First-principles data

Task: estimate the hybrid DFT (HSE06) result for the boron–vacancy pair in cubic diamond (carbon) (defect charge -1, total spin 1, approximate point group C3v) (remark: such values missed their lab check; not corrected for spin contamination).
Answer: spin-spin contribution to the zero-field splitting D 4361 MHz and unsigned ZFS E value (electron spin dipolar term only) 0.00 MHz

Q: What does r²SCAN on HSE06 geometries give for a defect pair of the silicon vacancy and substitutional oxygen on the carbon site in 3C-carborundum (space group F-43m, #216) (3C host, spin-1 defect in charge state 0, symmetry close to C_3v) (remark: such values missed their lab check; not corrected for spin contamination)?
A: The spin-spin contribution to the zero-field splitting D is 2105 MHz and the unsigned ZFS E value (electron spin dipolar term only) is 0.00 MHz.

Task: estimate the r²SCAN on HSE06 geometries result for substitutional nitrogen on the oxygen site in B1 magnesia (Q = +1, S = 1, symmetry ≈ D3d) (remark: such values missed their lab check; not corrected for spin contamination).
Answer: spin-spin contribution to the zero-field splitting D 34460 MHz and unsigned ZFS E value (electron spin dipolar term only) 0.00 MHz

Q: What does PBEsol on HSE06 geometries give for substitutional nitrogen on the oxygen site in cubic yttrium(III) oxide (q = +3, S = 1, approximate C1 symmetry) (remark: such values missed their lab check; this charge is never the stable one; not corrected for spin contamination)?
A: The spin-spin contribution to the zero-field splitting D is 29144 MHz and the unsigned ZFS E value (electron spin dipolar term only) is 203 MHz.

Q: What does r²SCAN on HSE06 geometries give for the gallium–vacancy pair in elemental silicon-I (defect charge -1, total spin 1, approximate point group C3v) (remark: such values missed their lab check; not corrected for spin contamination)?
A: The spin-spin contribution to the zero-field splitting D is 654 MHz and the unsigned ZFS E value (electron spin dipolar term only) is 0.00 MHz.

Task: estimate the PBEsol on HSE06 geometries result for substitutional nitrogen on the oxygen site in rutile stannic oxide (space group P4<sub>2</sub>/mnm, #136) (q = +3, S = 1, approximate C1 symmetry) (remark: such values missed their lab check; this charge is never the stable one; not corrected for spin contamination).
Answer: spin-spin contribution to the zero-field splitting D 25160 MHz and unsigned ZFS E value (electron spin dipolar term only) 349 MHz

Task: estimate the r²SCAN on HSE06 geometries result for carbon at an interstitial site in 2H-aluminium nitride (net charge 0, S = 1 spin state, roughly Cs-symmetric) (remark: such values missed their lab check; the ground state is unsure; not corrected for spin contamination; values under 150 MHz may be the supercell's).
Answer: spin-spin contribution to the zero-field splitting D 12393 MHz and unsigned ZFS E value (electron spin dipolar term only) 131 MHz

Q: What does PBEsol on HSE06 geometries give for substitutional carbon on the oxygen site in monoclinic zirconium oxide (defect charge +2, spin quantum number 1, O lattice site coordinated to 3 Zr, ⟨d⟩ = 2.09 Å, point symmetry approx. C1) (remark: such values missed their lab check; this charge is never the stable one; the ground state is unsure; not corrected for spin contamination; values under 150 MHz may be the supercell's)?
A: The spin-spin contribution to the zero-field splitting D is 13052 MHz and the unsigned ZFS E value (electron spin dipolar term only) is 86 MHz.

Q: What does DD-PBE0 on HSE06 geometries give for nitrogen at an interstitial site in α-aluminium oxide (space group R-3c, #167) (q = +1, S = 1, approximate C1 symmetry) (remark: such values missed their lab check; a lower, rearranged state exists; the ground state is unsure; not corrected for spin contamination)?
A: The spin-spin contribution to the zero-field splitting D is 35345 MHz and the unsigned ZFS E value (electron spin dipolar term only) is 192 MHz.

Q: What does hybrid DFT (HSE06) give for a vacancy of Ga in zinc-blende GaP (space group F-43m) (charge 0, spin 3/2, about Td symmetry) (remark: such values missed their lab check; not corrected for spin contamination; values under 150 MHz may be the supercell's)?
A: The spin-spin contribution to the zero-field splitting D is 0.00 MHz and the unsigned ZFS E value (electron spin dipolar term only) is 0.00 MHz.

Q: What does PBEsol on HSE06 geometries give for interstitial O next to interstitial O in α-quartz SiO2 (space group P3221) (charge 0, spin 1, about C1 symmetry) (remark: such values missed their lab check; not corrected for spin contamination; values under 150 MHz may be the supercell's)?
A: The spin-spin contribution to the zero-field splitting D is 50273 MHz and the unsigned ZFS E value (electron spin dipolar term only) is 54 MHz.